First-principles data

An O atom (bonded to 1 In, 1 Ga and 1 Zn; 3.25 Å from the defect) at an O vacancy (charge 0; the missing O was bonded to 1 Ga and 2 Zn; nearest metals Zn at 1.7 Å, Ga at 1.9 Å, Zn at 2.5 Å, Zn at 3.3 Å and Ga at 3.8 Å) in a-InGaZnO4 (low density, 5.53 g/cc) was studied in HSE06 on r2SCAN geometries (remark: such values missed their lab check; a learned potential made the glass; it may ionize in a larger cell), where its ¹⁷O quadrupolar coupling constant C_Q equals 4.17 MHz.